First-principles data

YVSe4 (space group I41/a)
functional: PBE0-1/3+SOC
calculated smallest valence-to-conduction band gap at the same k-point: 2.094 eV

rhombohedral LiCa2AgBr6 (space group R3, #146), +1.5% [1-100] uniaxial strain
functional: hybrid DFT (HSE06)
calculated smallest valence-to-conduction band gap at the same k-point: 4.579 eV
elastic strain energy: 0.455 meV/atom
applied uniaxial stress (σ > 0 for tension): 0.328 GPa

bismuthinite (Bi2S3) (space group Pnma)
functional: evGW0@r²SCAN
calculated smallest valence-to-conduction band gap at the same k-point: 1.960 eV
observed: Bi2S3 (Pnma): smallest direct gap 1.7 eV (electrodeposited film)

Ga2BP3 (space group P3m1), -2.25% biaxial strain in the (0001) plane, other dimensions held
functional: DFT (PBEsol)
calculated smallest valence-to-conduction band gap at the same k-point: 1.028 eV